HSE06 hybrid DFT run on LaPt (Cmcm) finished: DOS near E_F (about ±0.2 eV) = 0.590 states/eV per atom, average band velocity magnitude at E_F = 6.431 10⁵ m/s
PBEsol+DMFT run on orthorhombic Au₅Ti (Cmmm, orthorhombic), at 10 GPa finished: largest lasting magnetic moment of any d shell in the paramagnetic regime = 0.619 μ_B, largest instantaneous d-electron local moment = 1.718 μ_B, quasiparticle mass enhancement = 1.429
DFT (PBEsol) run on hexagonal CsSe₄TlY₂ (P-6m2, hexagonal) finished: θ_D from elastic constants = 213.9 K
r²SCAN+SOC run on rhombohedral Cu₃Se₃TeV (R3m, rhombohedral) finished: calculated direct gap E_g,dir = 1.244 eV